First-principles data

Ba4As2Te in I-42d (carriers: electrons) was studied in a model fitted to full electron-phonon transport (PBEsol, on bands fitted to HSE06's), where its n-type PF_max (averaged over directions, model fitted to full electron-phonon matrix elements) equals 4.4 μW/(cm K²).